Simulation summary

1. YPd4Cu3 in P4/mmm: r2SCAN meta-GGA free-carrier plasma frequency 4.22 eV, √⟨v_F²⟩ 5.69 ×10⁵ m/s, electrical resistivity times electron MFP 16.7 ×10⁻¹⁶ Ω m², ħω_p,min 4.13 eV, largest principal plasma frequency 4.40 eV, resistivity scaling figure of merit ρλ for the best axis 15.4 ×10⁻¹⁶ Ω m²
2. Cu2Au6Al in Fmmm: r2SCAN meta-GGA interband ε_2 averaged over 800–2500 nm 29
3. BaPt3Al2 in P6/mmm: r2SCAN meta-GGA average volume per atom 19.0 Å³/atom
4. CaCuAgSn2 in I-4m2: r2SCAN meta-GGA tin 5p occupation number per atom 3.4, centroid of the occupied Sn 5p PDOS (E_F = 0) -2.62 eV
5. La2Ag2In in Cmmm: r2SCAN meta-GGA R(450 nm) 51 %, R(550 nm) 58 %, R(633 nm) 58 %, R(650 nm) 57 %
6. YPtSn in P-62m: r2SCAN meta-GGA absorptive part of the interband relative permittivity at 0.5 eV 7.6, absorptive part of the interband relative permittivity at 0.75 eV 7.2, absorptive part of the interband relative permittivity at 1 eV 16, absorptive part of the interband relative permittivity at 1.25 eV 25, absorptive part of the interband relative permittivity at 1.5 eV 28, absorptive part of the interband relative permittivity at 2 eV 19
7. CrFeP in Pnma: r2SCAN meta-GGA conduction-band effective mass 5.30 m_e
8. tavorite-type LiAl(PO4)F: r2SCAN meta-GGA mean atoms-in-molecules (AIM) basin volume for Li 3.2 Å³, mean atoms-in-molecules (AIM) basin volume for Al 3.1 Å³, mean atoms-in-molecules (AIM) basin volume for P 2.7 Å³, mean atoms-in-molecules (AIM) basin volume for O 14.5 Å³, mean atoms-in-molecules (AIM) basin volume for F 12.1 Å³